Task: estimate the DFT (r2SCAN) result for the Y-Pd-Sn compound Y4Pd15Sn in P4/mmm.
Answer: states at the Fermi level per eV per atom of its element (Y 4d) 0.30, states at the Fermi level per eV per atom of its element (Pd 4d) 0.12, states at the Fermi level per eV per atom of its element (Sn 5s) 0.020 and states at the Fermi level per eV per atom of its element (Sn 5p) 0.27

Q: What does DFT (r2SCAN) give for the Ca-Ga-Sn compound Ca3Ga2Sn4 in C2/m?
A: The states at the Fermi level per eV per atom of its element (Ca 3d) is 0.24, the states at the Fermi level per eV per atom of its element (Ga 4s) is 0.023, the states at the Fermi level per eV per atom of its element (Ga 4p) is 0.20, the states at the Fermi level per eV per atom of its element (Sn 5s) is 0.023 and the states at the Fermi level per eV per atom of its element (Sn 5p) is 0.48.

Task: estimate the DFT (r2SCAN) result for lithium dysprosium germanide (LiDyGe) in P-62m.
Answer: states at the Fermi level per eV per atom of its element (Dy 5d) 0.057, states at the Fermi level per eV per atom of its element (Ge 4s) 0.001 and states at the Fermi level per eV per atom of its element (Ge 4p) 0.055

Task: estimate the DFT (r2SCAN) result for iron boride (Fe5B3) in I4/mcm.
Answer: states at the Fermi level per eV per atom of its element (Fe 3d) 0.56 and states at the Fermi level per eV per atom of its element (B 2p) 0.21

Task: estimate the DFT (r2SCAN) result for Y3Au2Sn4 in C2/m.
Answer: states at the Fermi level per eV per atom of its element (Y 4d) 0.75, states at the Fermi level per eV per atom of its element (Au 5d) 0.065, states at the Fermi level per eV per atom of its element (Sn 5s) 0.028 and states at the Fermi level per eV per atom of its element (Sn 5p) 0.20

Task: estimate the DFT (r2SCAN) result for YPdZn4 in Cmcm.
Answer: states at the Fermi level per eV per atom of its element (Y 4d) 1.16, states at the Fermi level per eV per atom of its element (Pd 4d) 0.14 and states at the Fermi level per eV per atom of its element (Zn 3d) 0.009

Task: estimate the DFT (r2SCAN) result for hafnium zirconium selenide (HfZr2Se4) in C2/m.
Answer: states at the Fermi level per eV per atom of its element (Hf 5d) 0.82, states at the Fermi level per eV per atom of its element (Zr 4d) 0.67 and states at the Fermi level per eV per atom of its element (Se 4p) 0.085

Q: What does DFT (r2SCAN) give for the Sc-Mg compound Sc2Mg in C2/m?
A: The states at the Fermi level per eV per atom of its element (Sc 3d) is 0.88.

Q: What does DFT (r2SCAN) give for cubic RuBaO3?
A: The states at the Fermi level per eV per atom of its element (Ba 5d) is 0.023, the states at the Fermi level per eV per atom of its element (Ru 4d) is 0.81 and the states at the Fermi level per eV per atom of its element (O 2p) is 0.11.

Task: estimate the DFT (r2SCAN) result for the Fe-Ni compound FeNi4 in I4/m.
Answer: states at the Fermi level per eV per atom of its element (Fe 3d) 0.66 and states at the Fermi level per eV per atom of its element (Ni 3d) 0.96

Task: estimate the DFT (r2SCAN) result for the Sr-Ir-Cu-Ga compound Sr2IrCuGa4 in Amm2.
Answer: states at the Fermi level per eV per atom of its element (Sr 4d) 0.42, states at the Fermi level per eV per atom of its element (Ir 5d) 0.57, states at the Fermi level per eV per atom of its element (Cu 3d) 0.087, states at the Fermi level per eV per atom of its element (Ga 4s) 0.047 and states at the Fermi level per eV per atom of its element (Ga 4p) 0.43

Q: What does DFT (r2SCAN) give for tungsten nickel antimonide (WNi6Sb) in Pmm2?
A: The states at the Fermi level per eV per atom of its element (W 5d) is 1.05, the states at the Fermi level per eV per atom of its element (Ni 3d) is 0.56, the states at the Fermi level per eV per atom of its element (Sb 5s) is 0.047 and the states at the Fermi level per eV per atom of its element (Sb 5p) is 0.21.

Q: What does DFT (r2SCAN) give for FeNiPt in Cm?
A: The states at the Fermi level per eV per atom of its element (Fe 3d) is 0.73, the states at the Fermi level per eV per atom of its element (Ni 3d) is 0.75 and the states at the Fermi level per eV per atom of its element (Pt 5d) is 0.29.

Task: estimate the r2SCAN+rVV10 result for the Ba-Ni compound Ba2Ni in P6_3mc.
Answer: states at the Fermi level per eV per atom of its element (Ba 5d) 0.44 and states at the Fermi level per eV per atom of its element (Ni 3d) 0.075

Q: What does DFT (r2SCAN) give for Ce2N2H in P-3m1?
A: The states at the Fermi level per eV per atom of its element (Ce 5d) is 0.091, the states at the Fermi level per eV per atom of its element (Ce 4f) is 2.58, the states at the Fermi level per eV per atom of its element (N 2p) is 0.017 and the states at the Fermi level per eV per atom of its element (H 1s) is 0.002.

Task: estimate the DFT (r2SCAN) result for BaScMgPt2 in I-4m2.
Answer: states at the Fermi level per eV per atom of its element (Ba 5d) 0.45, states at the Fermi level per eV per atom of its element (Sc 3d) 0.73 and states at the Fermi level per eV per atom of its element (Pt 5d) 0.10

Q: What does DFT (r2SCAN) give for Sr4YTi3O12 in Im-3m?
A: The states at the Fermi level per eV per atom of its element (Sr 4d) is 0.027, the states at the Fermi level per eV per atom of its element (Y 4d) is 0.003, the states at the Fermi level per eV per atom of its element (Ti 3d) is 0.003 and the states at the Fermi level per eV per atom of its element (O 2p) is 0.48.

Task: estimate the DFT (r2SCAN) result for the Mn-Co compound Mn2Co in I4/mmm.
Answer: states at the Fermi level per eV per atom of its element (Mn 3d) 0.11 and states at the Fermi level per eV per atom of its element (Co 3d) 0.075

Q: What does DFT (r2SCAN) give for magnesium scandium selenide (MgScSe2) in R-3m?
A: The states at the Fermi level per eV per atom of its element (Sc 3d) is 1.70 and the states at the Fermi level per eV per atom of its element (Se 4p) is 0.051.

Q: What does DFT (r2SCAN) give for nickel zinc boride (Ni3Zn2B) in C2/m?
A: The states at the Fermi level per eV per atom of its element (Ni 3d) is 0.52, the states at the Fermi level per eV per atom of its element (Zn 3d) is 0.009 and the states at the Fermi level per eV per atom of its element (B 2p) is 0.25.

Task: estimate the DFT (r2SCAN) result for YPdAg2 in I4/mmm.
Answer: states at the Fermi level per eV per atom of its element (Y 4d) 0.45, states at the Fermi level per eV per atom of its element (Pd 4d) 0.089 and states at the Fermi level per eV per atom of its element (Ag 4d) 0.046

Q: What does DFT (r2SCAN) give for GdFe6Ga6 in Immm?
A: The states at the Fermi level per eV per atom of its element (Gd 5d) is 0.34, the states at the Fermi level per eV per atom of its element (Gd 4f) is 0.029, the states at the Fermi level per eV per atom of its element (Fe 3d) is 0.48, the states at the Fermi level per eV per atom of its element (Ga 4s) is 0.026 and the states at the Fermi level per eV per atom of its element (Ga 4p) is 0.27.

Task: estimate the DFT (r2SCAN) result for strontium palladium gallium germanide (Sr2Pd4GaGe3) in P-4m2.
Answer: states at the Fermi level per eV per atom of its element (Sr 4d) 0.48, states at the Fermi level per eV per atom of its element (Pd 4d) 0.30, states at the Fermi level per eV per atom of its element (Ga 4s) 0.054, states at the Fermi level per eV per atom of its element (Ga 4p) 0.58, states at the Fermi level per eV per atom of its element (Ge 4s) 0.046 and states at the Fermi level per eV per atom of its element (Ge 4p) 0.60

Task: estimate the DFT (r2SCAN) result for TiTa3Ga2C2 in P3m1.
Answer: states at the Fermi level per eV per atom of its element (Ti 3d) 0.76, states at the Fermi level per eV per atom of its element (Ta 5d) 0.54, states at the Fermi level per eV per atom of its element (Ga 4s) 0.007, states at the Fermi level per eV per atom of its element (Ga 4p) 0.15 and states at the Fermi level per eV per atom of its element (C 2p) 0.062

Task: estimate the DFT (r2SCAN) result for the Rh-Pd-Pt compound Rh2Pd3Pt2 in C2/m.
Answer: states at the Fermi level per eV per atom of its element (Rh 4d) 1.28, states at the Fermi level per eV per atom of its element (Pd 4d) 0.72 and states at the Fermi level per eV per atom of its element (Pt 5d) 0.94

Q: What does DFT (r2SCAN) give for the Y-Ga-Al compound YGaAl in C2/m?
A: The states at the Fermi level per eV per atom of its element (Y 4d) is 0.92, the states at the Fermi level per eV per atom of its element (Ga 4s) is 0.026, the states at the Fermi level per eV per atom of its element (Ga 4p) is 0.24 and the states at the Fermi level per eV per atom of its element (Al 3p) is 0.24.

Task: estimate the DFT (r2SCAN) result for La4NiRh3 in Pmm2.
Answer: states at the Fermi level per eV per atom of its element (La 5d) 0.45, states at the Fermi level per eV per atom of its element (La 4f) 0.046, states at the Fermi level per eV per atom of its element (Ni 3d) 0.19 and states at the Fermi level per eV per atom of its element (Rh 4d) 0.14

Task: estimate the DFT (r2SCAN) result for the Ru-Rh compound Ru5Rh in Cm.
Answer: states at the Fermi level per eV per atom of its element (Ru 4d) 0.78 and states at the Fermi level per eV per atom of its element (Rh 4d) 0.75

Q: What does DFT (r2SCAN) give for the Sc-Cu-Au compound ScCu8Au3 in P3m1?
A: The states at the Fermi level per eV per atom of its element (Sc 3d) is 0.93, the states at the Fermi level per eV per atom of its element (Cu 3d) is 0.099 and the states at the Fermi level per eV per atom of its element (Au 5d) is 0.067.

Task: estimate the DFT (r2SCAN) result for the Cr-Ni-Pt compound CrNi14Pt in P4/mmm.
Answer: states at the Fermi level per eV per atom of its element (Cr 3d) 1.40, states at the Fermi level per eV per atom of its element (Ni 3d) 1.13 and states at the Fermi level per eV per atom of its element (Pt 5d) 0.47

Task: estimate the DFT (r2SCAN) result for calcium palladium silver arsenide (Ca2Pd3AgAs4) in P-4m2.
Answer: states at the Fermi level per eV per atom of its element (Ca 3d) 0.13, states at the Fermi level per eV per atom of its element (Pd 4d) 0.24, states at the Fermi level per eV per atom of its element (Ag 4d) 0.080, states at the Fermi level per eV per atom of its element (As 4s) 0.032 and states at the Fermi level per eV per atom of its element (As 4p) 0.32

Task: estimate the DFT (r2SCAN) result for the Zr-Ni-Zn compound Zr2Ni6Zn in P-3m1.
Answer: states at the Fermi level per eV per atom of its element (Zr 4d) 0.68, states at the Fermi level per eV per atom of its element (Ni 3d) 0.43 and states at the Fermi level per eV per atom of its element (Zn 3d) 0.023